First-principles data

With r²SCAN+rVV10//rev-vdW-DF2, we obtain for the surface reaction Ir(hfac)(CO)$_2$* -> Ir(hfac)(CO)* + CO* over the (211) facet of Ir precovered with 5.5 H per nm² (1.82 nm² cell, hfac: hexafluoroacetylacetonate) (remark: the same calculation in rev-vdW-DF2 missed its lab check on clean surfaces' barriers) a barrier height from the adsorbed reactant to the transition state of 0.03 eV, a transition-state energy referenced to the vapour-phase reactant of -3.69 eV and a ΔΔE_TS (covered − clean, each vs. gas phase) of 1.31 eV.
With r²SCAN+rVV10//rev-vdW-DF2, we obtain for the reaction CH3CH* → CH3* + CH* on Co/Si-terminated CoSi2(110) (remark: the same calculation in rev-vdW-DF2 missed its lab check) a barrier height from the adsorbed reactant to the transition state of 2.18 eV.
Calculations on CH$_3$CH$_2$I* dissociation to CH$_2$CH$_2$I* + H* on CO/Ru(0001) with 9.8 CO species/nm² (periodic surface cell of 1.02 square nanometres) with r²SCAN+rVV10//rev-vdW-DF2 (remark: the same calculation in rev-vdW-DF2 missed its lab check on clean surfaces' barriers; only an estimate, as no saddle converged; further bonds break past the saddle) yield a barrier height from the adsorbed reactant to the transition state of 1.13 eV.
Calculations on the decomposition of surface-bound CCHCHO to surface-bound CHCHC and oxygen adatom on Pt(111) with r²SCAN+rVV10//rev-vdW-DF2 (remark: the same calculation in rev-vdW-DF2 missed its lab check) yield a barrier height from the adsorbed reactant to the transition state of 2.01 eV.
With rev-vdW-DF2, we obtain for dissociation of adsorbed Nb(CH$_3$)$_3$Cl$_2$ into Nb(CH$_2$)(CH$_3$)$_2$Cl$_2$* and H* on Si-terminated NbSi$_2$(10$\bar{1}$2) bearing 3.3 N(CH$_3$)$_2$ per nm² (periodic surface cell of 1.53 square nanometres) (remark: this method missed its lab check on clean surfaces' barriers; the layer rearranges into a higher form than its reference, and a lower one may exist; the search may have missed a lower arrangement of the layer) a barrier height from the adsorbed reactant to the transition state of 0.47 eV, a transition-state energy referenced to the vapour-phase reactant of -0.40 eV and a ΔΔE_TS (covered − clean, each vs. gas phase) of 0.83 eV.
With r²SCAN+rVV10//rev-vdW-DF2, we obtain for the reaction PF* → F* + P* on Rh(100) (remark: the same calculation in rev-vdW-DF2 missed its lab check) a barrier height from the adsorbed reactant to the transition state of 1.52 eV.
Calculations on the reaction Al(N(CH3)2)(acac)* → Al(N(CH3)2)* + acac* on Al/Cu-terminated θ-CuAl2(101) (acac: acetylacetonate) with rev-vdW-DF2 (remark: this method missed its lab check; DFT didn't follow the whole path) yield a barrier height from the adsorbed reactant to the transition state of 1.38 eV.
With r²SCAN+rVV10//rev-vdW-DF2, we obtain for the elementary step Al(CH$_3$)I* → Al(CH$_3$)* + I* on the Al/Cu-terminated η2-CuAl(001) surface, with cell axes ordered b < c < a (remark: the same calculation in rev-vdW-DF2 missed its lab check; the saddle has no imaginary mode on a rigid slab) a barrier height from the adsorbed reactant to the transition state of 0.25 eV.
With optB88-vdW//rev-vdW-DF2, we obtain for the reaction CH3CH(CH3)OH* → CH3CH(CH3)O* + H* on Mo(110) precovered with 2.3 (EtCp) per nm² (1.75 nm² cell) (remark: the same calculation in rev-vdW-DF2 missed its lab check on clean surfaces' barriers) a barrier height from the adsorbed reactant to the transition state of 0.32 eV.
With rev-vdW-DF2, we obtain for the surface reaction Si(CH$_3$)$_3$(OC(CH$_3$)(CHC(CH$_3$)(O)))(ads) → acac(ads) + Si(CH$_3$)$_3$(ads) on Cu(111) (acac: acetylacetonate) (remark: this method missed its lab check) a barrier height from the adsorbed reactant to the transition state of 1.54 eV and a transition-state energy referenced to the vapour-phase reactant of 0.50 eV.
With rev-vdW-DF2, we obtain for the reaction SiHCl3* → SiHCl2* + Cl* on Ni/Si-terminated NiSi(111) precovered with 1.3 iPr-amd per nm² (1.54 nm² cell, iPr-amd: N,N'-diisopropylacetamidinate) (remark: this method missed its lab check on clean surfaces' barriers; a lower path, on which other bonds change too, may exist) a barrier height from the adsorbed reactant to the transition state of 1.14 eV, a reverse activation barrier from the separately adsorbed products of 2.43 eV and a transition-state energy referenced to the vapour-phase reactant of 0.66 eV.
Calculations on the reaction Ru(dmbd)(CO)3* → Ru(dmbd)(CO)2* + CO* on Al-terminated RuAl(100) precovered with 16.1 H per nm² (1.61 nm² cell, dmbd: 2,3-dimethylbutadiene) with optB88-vdW//rev-vdW-DF2 (remark: the same calculation in rev-vdW-DF2 missed its lab check on clean surfaces' barriers; the barrier may be too high, as the path starts above the reactants' lowest state; the saddle has no imaginary mode on a rigid slab) yield a barrier height from the adsorbed reactant to the transition state of 0.90 eV, a transition-state energy referenced to the vapour-phase reactant of -1.57 eV and a ΔΔE_TS (covered − clean, each vs. gas phase) of -0.88 eV.
Calculations on the reaction SiH3N(CH3)2* → N(CH3)2* + SiH3* on Ni-terminated δ-Ni2Si(100) (axes b < a < c) precovered with 2.9 PF3 per nm² (periodic surface cell of 1.05 square nanometres) with optB88-vdW//rev-vdW-DF2 (remark: the same calculation in rev-vdW-DF2 missed its lab check on clean surfaces' barriers; the layer rearranges into a higher form than its reference, and a lower one may exist; an adsorbed state may be short-lived; it may split as it lands) yield a barrier height from the adsorbed reactant to the transition state of 0.79 eV.
With optB88-vdW//rev-vdW-DF2, we obtain for the reaction Al(Me-amd)I* → AlI* + Me-amd* on Al-terminated NiAl(100) (Me-amd: N,N'-dimethylacetamidinate) (remark: the same calculation in rev-vdW-DF2 missed its lab check) a barrier height from the adsorbed reactant to the transition state of 0.68 eV.
Calculations on the reaction Ti(N(CH3)2)2Cl2* → Ti(CH3NCH2)(N(CH3)2)Cl2* + H* on Si-terminated C54-TiSi2(111) precovered with 17.6 Ti per nm² (periodic surface cell of 1.36 square nanometres) with r²SCAN+rVV10//rev-vdW-DF2 (remark: the same calculation in rev-vdW-DF2 missed its lab check on clean surfaces' barriers; the program warned about an electronic state; an adsorbed state may be short-lived; it may split as it lands) yield a barrier height from the adsorbed reactant to the transition state of 0.46 eV.
With optB88-vdW//rev-vdW-DF2, we obtain for bond cleavage in adsorbed MoF$_2$ yielding MoF* + F* on the Mo/Si termination of tetragonal MoSi$_2$(110) (remark: the same calculation in rev-vdW-DF2 missed its lab check) a barrier height from the adsorbed reactant to the transition state of 0.74 eV.
Calculations on the bond-breaking step that turns adsorbed Hf(NH$_2$)Br$_3$ into adsorbed Hf(NH$_2$)Br$_2$ plus bromine adatom on Hf/N-terminated HfN(100) with RPBE//rev-vdW-DF2 yield a barrier height from the adsorbed reactant to the transition state of 0.86 eV.
With r²SCAN+rVV10//rev-vdW-DF2, we obtain for AlFI$_2$* → AlFI* + I* on the Al-terminated Ni$_2$Al$_3$(10$\bar{1}$1) surface (remark: the same calculation in rev-vdW-DF2 missed its lab check) a barrier height from the adsorbed reactant to the transition state of 0.27 eV and a transition-state energy referenced to the vapour-phase reactant of -2.62 eV.
Calculations on the reaction Zr(CH3O)(MeCp)2(CH3)* → Zr(cyclo[C(CH3)CHCCHCH])(CH3O)(MeCp)(CH3)* + H* on Al-terminated D023-ZrAl3(110) with optB88-vdW//rev-vdW-DF2 (remark: the same calculation in rev-vdW-DF2 missed its lab check) yield a barrier height from the adsorbed reactant to the transition state of 0.98 eV and a transition-state energy referenced to the vapour-phase reactant of -0.49 eV.
Calculations on the reaction CH3OH* → CH2OH* + H* on Si/Ti-terminated Ti5Si3(0001) with optB88-vdW//rev-vdW-DF2 (remark: the same calculation in rev-vdW-DF2 missed its lab check; the program warned about an electronic state) yield a barrier height from the adsorbed reactant to the transition state of 0.75 eV and a transition-state energy referenced to the vapour-phase reactant of -0.35 eV.
Calculations on SiH$_2$I$_2$* dissociation to SiH$_2$I* + I* over Si-precovered, Si-terminated tetragonal WSi$_2$(112) (14.5 adatoms/nm²) (periodic surface cell of 1.24 square nanometres) with RPBE//rev-vdW-DF2 (remark: the surface itself rearranges; the layer rearranges into a lower form than its reference; an adsorbed state may be short-lived; the barrier may be far too high, as the path may not begin at the reactant's lowest pose; the search may have missed a lower arrangement of the layer; the reactant is unbound in this method, so this means little) yield a barrier height from the adsorbed reactant to the transition state of 0.28 eV.
Calculations on dissociation of adsorbed Si$_2$Cl$_6$ into SiCl$_2$SiCl$_3$* and Cl* on Si-terminated NiSi$_2$(111) bearing 5.2 CO per nm² (periodic surface cell of 1.15 square nanometres) with r²SCAN+rVV10//rev-vdW-DF2 (remark: the same calculation in rev-vdW-DF2 missed its lab check on clean surfaces' barriers; the surface itself rearranges) yield a barrier height from the adsorbed reactant to the transition state of 1.05 eV, a transition-state energy referenced to the vapour-phase reactant of 0.40 eV and a ΔΔE_TS (covered − clean, each vs. gas phase) of 0.11 eV.
Calculations on the decomposition of CoCl$_2$* to CoCl* + Cl* over Al/Co-terminated CoAl(110) in the presence of preadsorbed atomic hydrogen (6.6 atoms/nm²) (periodic surface cell of 0.91 square nanometres) with optB88-vdW//rev-vdW-DF2 (remark: the same calculation in rev-vdW-DF2 missed its lab check on clean surfaces' barriers; the saddle is mainly another motion than the bond's breaking) yield a barrier height from the adsorbed reactant to the transition state of 0.00 eV, a reverse activation barrier from the separately adsorbed products of 0.49 eV and a transition-state energy referenced to the vapour-phase reactant of -2.70 eV.
With r²SCAN+rVV10//rev-vdW-DF2, we obtain for the reaction TaCl* → Ta* + Cl* on Si-terminated TaSi$_2$(10$\bar{1}$2) precovered with 15.7 Si per nm² (periodic surface cell of 1.53 square nanometres) (remark: the same calculation in rev-vdW-DF2 missed its lab check on clean surfaces' barriers; an adsorbed state may be short-lived; the layer has a lower arrangement that the search missed; the surface itself rearranges; the layer rearranges into a higher form than its reference, and a lower one may exist; the layer is metastable; only an estimate, as no saddle converged) a barrier height from the adsorbed reactant to the transition state of 1.11 eV.
With rev-vdW-DF2, we obtain for the reaction Pt(CH3)3(Cp)* → Pt(CH3)2(Cp)* + CH3* on Si-terminated PtSi(011) (axes b < a < c) precovered with 17.7 Pt per nm² (periodic surface cell of 1.58 square nanometres) (remark: this method missed its lab check on clean surfaces' barriers; an adsorbed state may be short-lived; the barrier may be far too high, as the path may not begin at the reactant's lowest pose) a barrier height from the adsorbed reactant to the transition state of 0.90 eV.